Q: What does r²SCAN give for NiCo3Fe8 in P4/mmm?
A: The volume is 11.5 Å3/atom.

Task: estimate the linear response in r²SCAN result for MgLi2B4 in R-3m (spin-orbit: if heavy).
Answer: electron-phonon mass enhancement parameter λ 0.58

Q: What does r²SCAN give for MoNb5B12 in P6/mmm?
A: The compression modulus is 300 GPa.

Task: estimate the r²SCAN result for Os3Ba2Si5 in Ibam.
Answer: crystal density 8.77 g cm⁻³, energy relative to competing phases 284 meV/atom, E_coh 5.42 eV/atom and Fermi-level density of states 0.34 per eV per atom

Task: estimate the r²SCAN result for Au3Cs2 in Immm.
Answer: plasma frequency anisotropy ωp,mid/ωp,max along the principal axes 0.94, integrated solar absorptance A_sol of an optically flat surface 62 %, visible light transmittance of a film 10 nm thick 57 %, plasmonic FOM (−Re ε/Im ε) at 633 nm 0.00, reflectance at 633 nm 36 % and difference in reflectivity between polarization directions at a wavelength of 633 nm 32 points

Task: estimate the r²SCAN result for Sc2MgB6 in Pbam.
Answer: E_form -0.61 eV/atom

Task: estimate the r²SCAN+rVV10 result for HgLiPS4 in I-4.
Answer: total magnetic moment per atom 0.00 μB per atom

Task: estimate the r²SCAN result for Al2AgGe2As5 in C2 (temperature: 300, grain: 50).
Answer: phonon thermal conductivity along the c axis at 300 K from r2SCAN Boltzmann transport calculations 8.22 W/m-K and fraction of bulk lattice thermal conductivity retained at a grain size of 50 nm at 300 K (r2SCAN) 30 %

Task: estimate the r²SCAN+rVV10 result for Mn2LuPbTe8 in Amm2.
Answer: total magnetic moment per atom 0.00 μB per atom

Q: What does Boltzmann equation in PET-OMat, on a structure that the potential relaxed and DFT didn't give for RbNaV2Si4O12 in C2/m (temperature: 300)?
A: The coherence (tunnelling) conductivity normalised to total κL at 300 K (BTE, MLIP force constants) is 5.19 %, the relative contribution of four-phonon processes to the scattering of heat-carrying modes at 300 K, from the Boltzmann transport equation with a machine-learned potential is 6.0 %, the thermal-conductivity-weighted median phonon mean free path at 300 K from the BTE with a machine-learning interatomic potential is 16.5 nm, the 300 K lattice thermal conductivity (LTC) along a from the Peierls–Boltzmann equation using a machine-learned potential is 14.90 W/m-K, the bb component of the lattice thermal conductivity tensor at 300 K (BTE with MLIP force constants) is 14.13 W/m-K and the lattice thermal conductivity along the c axis at 300 K (BTE, MLIP) is 1.37 W/m-K.

Task: estimate the r²SCAN result for YCa2C6 in Immm.
Answer: crystal density 2.97 g cm⁻³, energy relative to competing phases 83 meV/atom, E_coh 6.21 eV/atom and Fermi-level density of states 0.14 per eV per atom

Q: What does r²SCAN give for the (001) surface of MnGeO4 in P21/c?
A: The surface energy γ is 1.32 J/m².